Simulation summary

At the PET-OMat-S (machine-learned potential) level, CsHN$_{2}$MoO$_{9}$ (space group P2$_{1}$/c) shows a shear modulus (Hill average) of 3.06 GPa, a Young's modulus (Hill average) of 7.96 GPa, a Poisson's ratio (Hill average) of 0.302, a longitudinal speed of sound in a polycrystal of 2.028 km/s, a transverse speed of sound in a polycrystal of 1.081 km/s and an elastic Debye temperature of 136.6 K.